First-principles data

Ti2NbZn (space group I4/mmm); r²SCAN+rVV10; bulk elastic modulus 127 GPa
ScAl2Ge (space group I4/mmm); r2SCAN; bulk elastic modulus 93 GPa
La7Rh5 (space group C2/m); r2SCAN; bulk elastic modulus 59 GPa
MgIn10O16 (space group R3m); r2SCAN; bulk elastic modulus 138 GPa
CsTlO2 (space group R-3m); r²SCAN+rVV10; bulk elastic modulus 85 GPa
ZnSbO3 (space group R3); r2SCAN; bulk elastic modulus 124 GPa
AgPtSbS3 (space group P2_12_12_1); r²SCAN+rVV10; bulk elastic modulus 45 GPa
RbSn (space group I41/acd); r2SCAN; bulk elastic modulus 13 GPa
Y2V2O7 (space group Fd-3m); r²SCAN+U; bulk elastic modulus 211 GPa
Zn2CoTeO6 (space group C2/c); r²SCAN+U; bulk elastic modulus 154 GPa
Li2Ni12P7 (space group P-6); r²SCAN+rVV10; bulk elastic modulus 174 GPa
Y3ZrPd12 (space group P4/mmm); r2SCAN; bulk elastic modulus 148 GPa